DFT results

A neutral Co vacancy (VCo) (site 1 of 3) in Co5TaTi6 [#71] (24-atom cell, from the pure elements) was studied in r2SCAN meta-GGA (remark: doubtful: it includes the strain energy of another functional's geometry), where its E_f equals 2.2 eV.

Within HSE06 hybrid DFT, S replacing O (SO) in CrO2Sn [#166] (1 in 14) is found to have a substitutional energy of 3.0 eV.